DFT results

Crystal  Symmetry  Functional  Result
monoclinic PbTeSe3  P21/c  r2SCANh  net spin moment 0.00 μB/atom
SrCaP2  P-62m  DD-RSH-CAM with spin-orbit coupling  calculated bandgap 1.34 eV